First-principles data

We ran r2SCAN on L12 Fe$_3$Pt (ε$_{biax}$ = +2.4% in the (110) plane) and found that its calculated electronic band gap is 0.00 eV.
We ran HSE06 on ordered Cs$_{0.5}$Rb$_{0.5}$Te [Pmc2$_1$, no. 26] and found that its calculated electronic band gap is 1.74 eV.
We ran PBEsol+D3(BJ) on Cs2InP [Amm2] and found that its calculated electronic band gap is 0.20 eV.
We ran MS1 on α-titanium [P6$_3$/mmc, no. 194] (ε$_{biax}$ = +1.5% in the (10-10) plane) and found that its calculated electronic band gap is 0.00 eV. Experiment gives unstrained Ti (P63/mmc) a band gap of 0 eV (a metal, no gap).
When TiVCSi [P-3m1, no. 164] is calculated with HISS, the calculated electronic band gap is 0.00 eV.
We ran WC on YHf$_2$B$_6$ [P6/mmm, no. 191] and found that its calculated electronic band gap is 0.00 eV.
We ran LAK on ordered Ga$_{0.5}$Al$_{0.5}$As$_{0.5}$Sb$_{0.5}$ [Pmm2, no. 25] (ε$_{biax}$ = -0.5% in the (001) plane) and found that its calculated electronic band gap is 0.62 eV.
We ran PBEsol on tungstic oxide [P-42$_1$m, no. 113] (ε$_{biax}$ = -2.25% in the (100) plane) (remark: doubtful: two programs disagree under PBEsol) and found that its calculated electronic band gap is 1.28 eV. In the lab, unstrained WO3 (γ, monoclinic I) shows a band gap of 2.6 eV (298 K).
When Ti2CN [P63/mmc] is calculated with HSE06, the calculated electronic band gap is 0.00 eV.
We ran HSE06 on TaRhCo$_4$ [F-43m, no. 216] and found that its calculated electronic band gap is 0.00 eV.
We ran PBEsol on Rb$_2$AsF$_5$ [I4mm, no. 107] (constrained to the Cs$_2$AsF$_5$ lattice) and found that its calculated electronic band gap is 4.79 eV.
We ran optB88-vdW on Sc2Ru4ZnGa [P4/mmm] and found that its calculated electronic band gap is 0.00 eV.